First-principles data

compound, symmetry, system, lab value, functional, remark, theoretical band gap [eV]
Zn5SSe3Te, Imm2, "+1.6% biaxial strain in the (001) plane, other dimensions held", -, r²SCAN, -, 1.4
Pt2In3Ga, P-4m2, at 4.5 GPa, -, PW91, -, 0.0
Mo2Te3S, -, "2D sheet, +4.8% biaxial strain in its plane", -, HSE06@PBE, -, 0.8
TaNbP2, Imm2, +0.5% uniaxial strain along [010], -, GGA-PBEsol, -, 0.0
IrCuAl6, P-6m2, at 2.5 GPa, -, r²SCAN, -, 0.0
Al3BP4, P-43m, -, -, r²SCAN+D4, -, 1.3
WSeTe, -, 2D sheet, -, WC, -, 1.5
ScAuSi, P-6m2, -1.5% biaxial strain in the (0001) plane, -, AM05, -, 0.0
Hf2ZrTiO8, I-42m, -, -, HSEsol, -, 5.0
CuSn2ZnO4, I4mm, -, -, PBE+D3(BJ), -, 0.0
LaFeAl2O6, P4/mmm, -, -, GGA-PBEsol, not the ground state, 0.0
PbF2, Fm-3m, at 2.5 GPa, "PbF2 (cubic, Fm-3m) at ambient pressure: band gap 5.0 eV", GW (G₀W₀@PBE), -, 6.4
InGaPAs, Pmm2, -, -, HSE06+SOC, -, 1.1
La2BiAlO6, P4/mmm, -, -, HSE, -, 0.0
MgBi2TiO6, R3, +1.6% biaxial strain in the (0001) plane, -, HSEsol, "doubtful: the step to a band edge, which was taken from another method's bands, may not hold here", 3.7
CsRbF2, P4/mmm, -, -, HSE06@PBE, -, 7.2